DFT results

PET-OMat-S (machine-learned potential) gives Sn3P2S3 [P-62m] a min. optical phonon freq. at Γ (imag. as negative) of -101.4 cm-1.
DFT (PBE) gives Al₅N₂PAs₂ [R3m, No. 160] a min. optical phonon freq. at Γ (imag. as negative) of 54.35 cm-1.
DFT (PBEsol) gives SnCdF₄ [R3̄m, No. 166] a min. optical phonon freq. at Γ (imag. as negative) of 67.08 cm-1.
DFT-LDA gives wurtzite indium antimonide a min. optical phonon freq. at Γ (imag. as negative) of 29.16 cm-1.